Calculated properties

monoclinic C2Si3 (C2/m, No. 12) by GGA-PBEsol => mean density of states in a window of roughly ±0.2 eV centred on EF 0.176 states/eV per atom
cubic SiGa (Fm-3m, No. 225) by PW91 => mean density of states in a window of roughly ±0.2 eV centred on EF 0.403 states/eV per atom, average Fermi velocity 13.72 10⁵ m/s
TaRu3 (Pm-3m), +1.5% uniaxial strain along [110] by LDA => mean density of states in a window of roughly ±0.2 eV centred on EF 1.074 states/eV per atom, average Fermi velocity 4.976 10⁵ m/s
trigonal HfTi2CN2 (P-3m1, No. 164) by r²SCAN => mean density of states in a window of roughly ±0.2 eV centred on EF 0.318 states/eV per atom
cubic Ga4P (P-43m, No. 215) by rev-vdW-DF2 => mean density of states in a window of roughly ±0.2 eV centred on EF 0.365 states/eV per atom
Ga2CO (P3m1), at 7.5 GPa by GGA-PBE => mean density of states in a window of roughly ±0.2 eV centred on EF 0.123 states/eV per atom
orthorhombic TaNbMo2P4 (Pmm2, No. 25) by LAK => mean density of states in a window of roughly ±0.2 eV centred on EF 0.343 states/eV per atom
tetragonal Sr2HfNbO6 (P4/mmm, No. 123) by WC => mean density of states in a window of roughly ±0.2 eV centred on EF 0.222 states/eV per atom
CrTe2, atomically thin sheet by WC => mean density of states in a window of roughly ±0.2 eV centred on EF 0.615 states/eV per atom, spin polarization ratio near the Fermi energy 69.02 %, highest spin moment of any atom 2.608 Bohr magnetons
hexagonal GeC (P-6m2, No. 187) by AM05 => mean density of states in a window of roughly ±0.2 eV centred on EF 0.380 states/eV per atom, average Fermi velocity 10.09 10⁵ m/s
AlB2-type TiB2 (P6/mmm, No. 191), (11-20) biaxial strain, ε = -1% by r²SCAN => mean density of states in a window of roughly ±0.2 eV centred on EF 0.121 states/eV per atom, energy relative to the unstrained structure 3.741 meV per atom, mean in-plane normal stress in the tension-positive convention -6.823 GPa
AuCu3-type LuGa3 by GGA-PBE => mean density of states in a window of roughly ±0.2 eV centred on EF 0.378 states/eV per atom, average Fermi velocity 8.060 10⁵ m/s, GH 37.43 GPa, Young's modulus E in the Hill approximation 95.31 GPa, stiffness matrix element C11 117.5 GPa, stiffness matrix element C12 46.30 GPa
rhombohedral Hg2BiCl (R3m, No. 160) by r²SCAN => mean density of states in a window of roughly ±0.2 eV centred on EF 0.183 states/eV per atom
alpha-AuTi3 by revPBE => mean density of states in a window of roughly ±0.2 eV centred on EF 1.689 states/eV per atom, GH 29.16 GPa, Young's modulus E in the Hill approximation 81.19 GPa, stiffness matrix element C11 155.9 GPa, stiffness matrix element C12 110.1 GPa, stiffness matrix element C44 34.30 GPa
Pt (Fm-3m) by GGA-PBE => mean density of states in a window of roughly ±0.2 eV centred on EF 1.863 states/eV per atom, average Fermi velocity 4.058 10⁵ m/s
ScPb2PS6 (Fm-3m), at 4 GPa by optB86b-vdW => mean density of states in a window of roughly ±0.2 eV centred on EF 0.424 states/eV per atom